We ran PBEsol on monoclinic ordered Ge<sub>0.375</sub>Sn<sub>0.375</sub>Si<sub>0.25</sub> (Cm, monoclinic) and found that its Ge<sub>3</sub>Si<sub>5</sub>–Ge<sub>3</sub>Sn<sub>5</sub> mixing energy (I-42m endmembers as reference) is 36.71 meV/atom.